## perovskite SrTiO3:Bi,Na (1 Bi_Sr + 1 Na_Sr per 8 f.u.), most stable arrangement identified, P1 cell fully relaxed at 0 GPa
DFT (PBEsol) results
remark: not checked against measurements; functionals give different space groups
calculated band gap Eg: 2.14 eV

## perovskite BaTiO3 with 1 Sr for Ba and 1 Hf for Ti in 8 formula units, one quasi-random cell, stress-free, space group R3m
DD-PBE0 on r2SCAN+rVV10 geometries results
remark: not checked against measurements
calculated band gap Eg: 4.02 eV

## La-doped polar orthorhombic ZrO2 (Pca2₁) with La on 6.25% of cation sites and charge-compensating vacancies on 1.56% of O sites, (001) film, -3% biaxial strain, one Zr30La2O63 SQS, lowest-barrier unconstrained switching path found, 32 f.u.
HSE06 on r2SCAN+rVV10 geometries results
calculated band gap Eg (at the transition state): 5.03 eV

## perovskite SrHfO3 with 2 Nd for Sr and 1 Sr vacancy in 8 formula units, lowest arrangement found, stress-free, space group Pm
DD-PBE0 on r2SCAN+rVV10 geometries results
remark: not checked against measurements; 4f levels left out
calculated band gap Eg: 6.40 eV

## monoclinic (P21/c) HfO2 with Ba on 6.25% of the cation sites and compensating vacancies on 3.12% of the O sites, clamped to the polar phase's (001) plane at 0% biaxial strain, in its own lowest orientation, one quasi-random Hf30Ba2O62 cell
HSE06 on r2SCAN+rVV10 geometries results
remark: not checked against measurements
calculated band gap Eg (counting any defect levels): 5.00 eV

## Mg/Ti co-doped rocksalt Al0.67Sc0.33N with 4.17% Mg and 4.17% Ti on the cation sites, stress-free, Al28Sc16Ti2Mg2N48 SQS supercell, one configuration
DFT (LDA) results
remark: the same calculation in HSE06 missed its lab check
calculated band gap Eg (counting any defect levels): 0.89 eV

## Sr-substituted Pbca HfO2 (antipolar orthorhombic), Sr/(all cations) = 6.25%, compensating O vacancy site fraction = 3.12%, lattice-matched to the polar phase's (111) plane under +2% biaxial strain, own minimum-energy orientation, cation disorder from a single Hf30Sr2O62 SQS
DFT (r2SCAN) results
remark: not checked against measurements
calculated band gap Eg (counting any defect levels): 4.61 eV

## polar orthorhombic (Pca21) ZrO2 with Ta on 6.25% of the cation sites and N on 3.12% of the anion sites, stress-free, one quasi-random Zr30Ta2O62N2 cell
HSE06 on r2SCAN+rVV10 geometries results
remark: not checked against measurements
calculated band gap Eg (counting any defect levels): 4.82 eV

## Y-doped polar orthorhombic HfO2 (Pca2₁) with Y on 6.25% of cation sites and charge-compensating vacancies on 1.56% of O sites, (111) film, -2% biaxial strain, Hf30Y2O63 SQS cell, homogeneous polarization switching via Pbcm with O crossing the cation planes
HSE06 on r2SCAN+rVV10 geometries results
calculated band gap Eg (at the transition state): 4.79 eV

## perovskite-type BaZrO3 with 1 Ba atom and 1 O atom removed from a cell of 8 formula units, lowest-energy configuration found, zero stress, space group Amm2
DD-PBE0 on r2SCAN+rVV10 geometries results
remark: not checked against measurements
calculated band gap Eg: 4.39 eV

## P21/c-phase ZrO2 with 6.25% of cation sites La, 6.25% of cation sites Sc and 3.12% of O sites vacant to compensate charge, stress-free, Zr28La2Sc2O62 SQS supercell, one configuration
r2SCAN+rVV10 results
remark: not checked against measurements
calculated band gap Eg (counting any defect levels): 4.18 eV

## magnesium and tungsten co-doped Hf0.5Zr0.5O2, monoclinic P21/c polymorph, 3.12% and 3.12% of cation sites respectively, stress-free, Hf15Zr15MgWO64 SQS supercell, one configuration
HSE06 on r2SCAN+rVV10 geometries results
remark: not checked against measurements
calculated band gap Eg (counting any defect levels): 3.72 eV